DFT results

Crystal	Symmetry	System	Theory	Remark	m_h* (harmonic average over directions) [m_e]
indium selenide InSe	R3m, #160	nanosheet, N = 2 layers	PBE+D3(BJ)	-	2.337
ordered Sb2Se1.5Te1.5	P2/m, #10	nanosheet, N = 2 layers	r2SCAN+rVV10	-	0.218
ordered Ba0.25Sr0.75S	Pm-3m, #221	-	rSCAN	-	0.589
magnesium cadmium beryllium sulfide Mg3Cd2Be3S8	Cmm2, #35	-	DFT (PBE)	-	0.616
Al8Te4Se3S	-	nanosheet	r2SCAN meta-GGA	-	0.238
BaCeO2F2	R3m, #160	-	PBE+U	doubtful	6.830
AlInGa4P4As2	Cm, #8	-	DFT (PBE)	-	0.199
CsKPO3F	Pnma, #62	-	r2SCAN meta-GGA	doubtful	5.335
SnPtS2Se2	Pm, #6	nanosheet, 1-layer slab	DFT-LDA	-	0.389
Bi2Sb2S3Te3	Cm	-	r2SCAN+D3(BJ)	-	0.180
scandium aluminum indium oxide ScAlIn2O6	R3, #146	-	r2SCAN meta-GGA	-	1.603
MgZnCd2F8	Immm	-	DFT (PBE)	doubtful	2.323